First-principles data

## amorphous In-Ga-Zn oxide (In:Ga:Zn = 1:1:2), O atom (bonded to 2 In, 1 Ga and 1 Zn at 1.86 to 2.28 Å), defect-free, quenched sample 4
LAK on r2SCAN geometries results
remark: such values missed their lab check; a learned potential made the glass
nuclear quadrupole coupling constant C_Q of ¹⁷O: -3.81 MHz

## ferroelectric LiNbO₃ (R3c, no. 161), Wᵢ
r2SCAN with HSE06 band edges results
remark: a lower state may be missing; an unsure finite-size correction; the guest may have taken a host atom's site
E_ZPL (hole capture, initial charge +5): 3.23 eV
relaxation energy for hole capture in charge state +5: 1.10 eV
mean phonon energy of the q → q + 1 hole-capture transition with q = +5: 80 meV
lower-bound estimate of the Huang–Rhys parameter S for hole trapping in charge state +5: 13.8
crossing-point barrier for nonradiative multiphonon hole capture by the center in charge state +5: 1.03 eV
luminescence band width at room temperature for capture of a hole by the defect with charge +5: 0.73 eV

## otherwise Cl-terminated Si(001)-(2×1), reaction Cl* + H* → HCl(g) (recombinative desorption) at the two atoms of one dimer (Si-Cl and Si-H), 2.36 nm² simulation cell
HSE06-D3(BJ)//r2SCAN+rVV10 with a CCSD(T) cluster correction results
remark: r2SCAN+rVV10 missed its lab check on barriers; the saddle may be that of another motion
activation energy: 2.59 eV
reverse activation energy from the adsorbed products: 0.12 eV
effective energy barrier including the desorption step (largest climb from any state to any later state): 2.96 eV

## amorphous oxide with a metal composition of In:Ga:Zn = 2:2:1, O atom (bonded to 2 In and 1 Ga; 3.63 Å from the defect) at interstitial H (charge -1; as a hydroxyl; nearest metals In at 2.6 Å, Ga at 2.7 Å, In at 2.8 Å, In at 2.9 Å and In at 2.9 Å)
r²SCAN results
remark: such values missed their lab check; a learned potential made the glass; the structure isn't a minimum in HSE06; metals trap two of the electrons, and in HSE06 such forms are almost never as stable as charge +1; includes a lasting rearrangement of the glass
nuclear quadrupole coupling constant C_Q of ¹⁷O: 5.47 MHz
electric field gradient asymmetry parameter: 0.46

## bare amorphous InGaZnO4, C atom (bonded to 3 H and Al; C-Al 1.95 Å) of intact adsorbed AlMe3, coverage 0.86 per nm²
PBEsol ΔSCF on r2SCAN+rVV10 geometries results
remark: its lab check passed, but had no case like this; one small patch, and a learned potential made the glass; at best metastable, as a reacted form is lower
BE(C 1s) relative to E_vac of the surface prior to adsorption (single-line experimental calibration): 289.02 eV

## α-Al₂O₃, Pd_Al, spin state with total moment 0 μB for defect charge +1 and 1 μB for defect charge 0
HISS results
remark: such values missed their lab check
luminescence band width at 0 K for capture of a hole by the defect with charge 0: 0.75 eV

## interstitial-type H defect near the interface of an orthorhombic Hf₀.₅Zr₀.₅O₂(100) layer on non-crystalline SiO₂, host a-SiO₂, depth from interface 2: 1.4 Å, bonded neighbors: 1 O at q = +1, 1 Hf and 1 Zr at q = -1
TASK results
remark: one site in one model; its depth differs with its charge; the same calculation in HSE06 missed its lab check
(+1/-1) charge transition level above the VBM of orthorhombic Hf₀.₅Zr₀.₅O₂: 4.02 eV

## gas-phase reaction Cu4Cl4 → 4 CuCl
r2SCAN-D4//PBE0-D3(BJ) results
remark: not checked against measurements
enthalpy change of dissociation at 298 K: 839.2 kJ mol⁻¹